{"compound": "a-InGaZnO4 (low density, 4.75 g/cc)", "system": "O atom (bonded to 1 In, 1 Ga and 2 Zn; 3.79 Å from the defect) at an O vacancy holding two H (charge +2; as one H on metal and a hydroxyl; the missing O was bonded to 2 In, 1 Ga and 1 Zn; nearest metals Zn at 2.0 Å, Ga at 2.1 Å, In at 2.6 Å, In at 2.7 Å and Ga at 3.3 Å)", "method": "HSE06 on r²SCAN geometries", "remark": "such values missed their lab check; a learned potential made the glass", "oxygen-17 quadrupolar coupling C_Q [MHz]": -2.70}